Simulation summary

GeBi3O7 (space group C222_1)
functional: PBEsol
cell volume per atom: 13.6 A^3/atom

double perovskite Cs2NaYBr6
functional: PBEsol
one-third of the trace of the high-frequency dielectric tensor: 3.182
isotropically averaged refractive index n(λ → ∞): 1.784
signed birefringence (nε − nω): 0.000

CeLi2Zn3 (space group P6/mmm)
functional: MACE-MPA-0 (machine-learned potential)
heat of formation: -0.15 eV per atom

TiCo3Pt5 (space group Imm2)
functional: SevenNet-l3i5 (machine-learned potential)
remark: without LO-TO splitting
highest phonon wavenumber at q = 0 (without LO–TO splitting): 236 cm⁻¹